First-principles data

Crystal  Case  Method  Remark  Energy of the conduction-band valley at fractional position 0.25 along the K→H line relative to the conduction-band minimum, undoped host [eV]  Δ energy of the conduction valley 0.25 of the way from K to H above the CBM, doped vs. undoped [eV]  Depth of the valence valley at K below the valence band edge in the undoped host [eV]  Change on doping in the depth of the valence valley at K below the valence band edge [eV]
W-site-doped 2H-WSe2 (P63/mmc) with an atomic ratio Re/(W + Re) of 3.12% (5.0×10²⁰ cm⁻³)  bulk van der Waals crystal, ordered neutral dopants, lattice fixed at undoped-host r2SCAN+rVV10 values, mm2 (C2v) site, without spin-orbit coupling  TASK on r2SCAN+rVV10 geometries  not checked against measurements; another form is close in energy, and other methods may prefer it  0.096  0.013  0.222  -0.014